{"formula": "GeSe2", "sg": "P-3m1", "xc": "optB88-vdW", "remark": "doubtful: it includes the strain energy of another functional's geometry", "relative energy E_rel (reference: P41212 structure) [meV/atom]": 66.38}
{"formula": "alpha-quartz silica", "sg": "P3_221, no. 154", "xc": "rigid-ion Morse (force field)", "relative energy E_rel (reference: P41212 structure) [meV/atom]": -58.11}